- MgZnSSe [P3m1], (11-20) surface, 10.1 Å film: SCAN computed bandgap 2.93 eV
- Mg2InGa3O8 [R-3m]: PBE+D3 (remark: doubtful) mh* (harmonic average over directions) 1.567 m₀
- GeSi2O6 [C222, No. 21]: SevenNet-l3i5 (machine-learned potential) formation energy per atom -2.37 eV/atom
- InBPSb [P3m1, No. 156], (11-20) slab, 5.8 Å thick: WC E_vac − E_CBM 4.56 eV